{"compound": "bare, unpassivated amorphous InGaZnO₄", "system": "reacted ZrCp(NMe2)3 (split into C9H17N2Zr (on O and Zn) and C2H6N (on Ga)), coverage = 0.86/nm2", "method": "r2SCAN on r2SCAN+rVV10 geometries", "remark": "one small patch, and a learned potential made the glass; other products may be lower", "shift of the vacuum level by the adsorbate (relative to the adsorbate-free surface) [eV]": -1.79}
{"compound": "dried non-crystalline SiO₂ with strained, surface-exposed Si and free OH at an areal density of 1.4 nm⁻²", "system": "adsorbed product of the step O-H* + HfCl4 → O-HfCl3* + HCl, coverage = 0.69/nm2", "method": "r2SCAN on r2SCAN+rVV10 geometries", "remark": "one small patch, and a learned potential made the glass; the surface is metastable, as it has a lower form; the product may have lower forms", "shift of the vacuum level by the adsorbate (relative to the adsorbate-free surface) [eV]": 0.09}
{"compound": "hydroxylated (0001) surface of α-Al₂O₃ with a bridging OH density of 15.3 nm⁻²", "system": "intact adsorbed GaEt3, coverage = 0.73/nm2", "method": "r2SCAN on r2SCAN+rVV10 geometries", "shift of the vacuum level by the adsorbate (relative to the adsorbate-free surface) [eV]": 0.54}
{"compound": "amorphous HfO₂ with 6.7 OH groups/nm²", "system": "intact adsorbed acetone, coverage = 0.84/nm2", "method": "r2SCAN on r2SCAN+rVV10 geometries", "remark": "one small patch, and a learned potential made the glass; a bond of the surface opens", "shift of the vacuum level by the adsorbate (relative to the adsorbate-free surface) [eV]": 0.15}
{"compound": "p(2×2) asymmetric-dimer reconstruction of clean Si(100)", "system": "reacted octafluorocyclobutane (split into C4F6 (with no bond to the surface) and 2 × F (on Si)), coverage = 0.85/nm2", "method": "r2SCAN on r2SCAN+rVV10 geometries", "remark": "other products may be lower", "shift of the vacuum level by the adsorbate (relative to the adsorbate-free surface) [eV]": 0.08}
{"compound": "hydroxylated monoclinic ZrO2(-111), with 4.5 bridging OH per nm²", "system": "intact adsorbed Mo(CO)6, coverage 0.75 per nm²", "method": "r2SCAN on r2SCAN+rVV10 geometries", "shift of the vacuum level by the adsorbate (relative to the adsorbate-free surface) [eV]": -0.23}
{"compound": "AlN(101̄0) fully covered with Al-NH₂ and N-H groups (one NH₂ per top Al, one H per top N)", "system": "adsorbed product of the step N-H* + MoO2Cl2 → N-MoO2Cl* + HCl, coverage = 1.08/nm2", "method": "r2SCAN on r2SCAN+rVV10 geometries", "remark": "the product may have lower forms", "shift of the vacuum level by the adsorbate (relative to the adsorbate-free surface) [eV]": 1.59}
{"compound": "NH₂- and NH-covered beta-phase Si₃N₄(0001) (6.0 and 6.0 per nm², respectively)", "system": "adsorbed product of the step N-HfCl3* + N2H4 → N-HfCl2(NHNH2)* + HCl (earlier: HfCl4 binds at N-H and loses Cl as HCl), coverage = 0.67/nm2", "method": "r2SCAN on r2SCAN+rVV10 geometries", "remark": "the product may have lower forms", "shift of the vacuum level by the adsorbate (relative to the adsorbate-free surface) [eV]": 0.77}